Simulation summary

* Zn3CdMg2S6 (P3m1), neutral S monovacancy (VS) (site 2 of 6), calculated in a cell of 36 atoms: DFT-LDA average outward breathing displacement of the defect's nearest neighbours -0.193 Å, largest host-atom relaxation distance 0.490 Å
* ordered Sn0.5Si0.5O2 (P-42_1m), (100) face, slab thickness = 8.9 Å: DFT (PBEsol) EA 5.7 eV